Simulation summary

orthorhombic SrInAs [Pnma] | HSE06 | calculated bandgap: 0.0 eV
tetragonal CaMg30MnO32 [P4/mmm] | r2SCAN+U | Bader volume averaged over Ca sites: 9.8 Å³ | Bader volume averaged over Mg sites: 4.5 Å³ | Bader volume averaged over Mn sites: 9.0 Å³ | Bader volume averaged over O sites: 14.2 Å³
C11H11F3N2O4S [P-1] | r2SCAN+rVV10 | average volume per atom: 10 Å³ per atom
monoclinic Ga6GeTe10 [C2] | HSE06 | calculated bandgap: 1.4 eV
Li3CrF6 [C2/c] | r2SCAN+U shifted to the HSE06 gap | refractive index n (λ → ∞): 1.46 | ion-clamped dielectric constant: 2.12 | optical constant n at 589 nm: 1.46 | birefringence in the long-wavelength limit: 0.014 | optical birefringence at 589 nm: 0.015 | reciprocal dispersive power: 78
cubic In4SnSe4 [Pa-3] | r2SCAN+rVV10 | bulk modulus: 30 GPa
tetragonal Sr2MnF6 [P4_2/mnm] | HSE06 | largest absolute integrated magnetization in any Mn atomic sphere: 4.30 Bohr magnetons
tetragonal Rb2NaSnOF5 [I4mm] | r2SCAN | effective mass of electrons: 0.59 m₀
tetragonal HfZrPd [P4/nmm] | r2SCAN | N(EF) with SOC: 0.60 per eV per atom
monoclinic Na3Tl2RuO6 [C2/m] | r2SCAN | occupation n_2p per O atom: 5.0 | occupied O 2p band centre relative to EF: -4.11 eV
monoclinic Hf2IrGa [P2_1/m] | r2SCAN (remark: metallic, and in good metals electrons carry most of the heat) | bulk-to-shear modulus ratio: 2.16 | speed of longitudinal sound waves: 4.22 km s⁻¹ | sound velocity vT (shear mode): 2.25 km s⁻¹ | average speed of sound: 2.52 km s⁻¹ | Debye temperature (ΘD): 283 K | minimum lattice contribution to the thermal conductivity: 0.69 W m-1 K-1
Ba2PdAuIn4 [Amm2] | r2SCAN | DOS(EF): 0.52 per eV per atom
cubic Mg8Rh4B [Fd-3m] | r2SCAN | absorption cross section per particle volume (C_abs/V) for a small sphere immersed in water, 400 to 700 nm: 20 μm²/μm³ | absorption cross section per particle volume (C_abs/V) for a small sphere immersed in water, 700 to 1350 nm: 6.2 μm²/μm³
K2Sc2SnS6 [C2/m] | r2SCAN+rVV10 shifted to the HSE06 gap | index of refraction at 589 nm for light polarized perpendicular to the ab-plane: 2.26 | RI at 589 nm (along b): 2.59 | refractive index at 589 nm for light polarized along a: 2.60
LaScZnGa [F-43m] | r2SCAN | shear modulus of elasticity: 37.8 GPa | Young's modulus (Y): 95.0 GPa | ν: 0.26 | ρ: 5.81 g cm⁻³ | bulk modulus −V(∂P/∂V): 65.1 GPa | elastic anisotropy (universal index): 0.87
NaAgSrBr4 [Imma] | r2SCAN+rVV10 shifted to the HSE06 gap | refractive index n (λ → ∞): 1.77 | ion-clamped dielectric constant: 3.15 | optical constant n at 589 nm: 1.81 | birefringence in the long-wavelength limit: 0.038 | optical birefringence at 589 nm: 0.042 | reciprocal dispersive power: 30
orthorhombic ScPt [Pnma] | r2SCAN | calculated Eg (with SOC): 0.00 eV [experiment: ScPt (CsCl type, Pm-3m): band gap 0 eV (a metal, no gap)]
CeNpS4 [P4/mmm] | r2SCAN | density-of-states mass of conduction electrons: 17 m₀ | effective density of states in the conduction band at room temperature: 1.8e+21 per cm³ | separation between the lowest conduction band and the next one of the same spin: 0.00 eV | effective mass (holes): 2.6 m₀ | density-of-states mass md* for holes: 3.9 m₀ | 300 K effective density of valence-band states NV: 2e+20 per cm³
orthorhombic BaCu2O3 [Cmmm] | r2SCAN | hole mass along the a-axis: 0.64 m₀ | mh* along b: 1.9 m₀
trigonal Ti3SnCN [P-3m1] | r2SCAN | ⟨q_Bader⟩(Ti): 1.58 e | ⟨q_Bader⟩(Sn): -0.89 e | ⟨q_Bader⟩(C): -1.96 e | ⟨q_Bader⟩(N): -1.88 e
rhombohedral Ba2CaB6O12 [R-3c] | r2SCAN | ⟨q_Bader⟩(Ba): 1.68 e | ⟨q_Bader⟩(Ca): 1.65 e | ⟨q_Bader⟩(B): 2.41 e | ⟨q_Bader⟩(O): -1.62 e
UGeCl6 [R-3] | r2SCAN+U | calculated bandgap: 1.2 eV
cubic Cu6GaO8Br [Fm-3m] | r2SCAN | shortest Cu–O bond length: 1.89 Å | shortest Ga–O bond length: 2.16 Å | shortest Cu–Br bond length: 3.18 Å
Ta3Fe8Pt [R3m] | r2SCAN | DOS(EF): 0.75 per eV per atom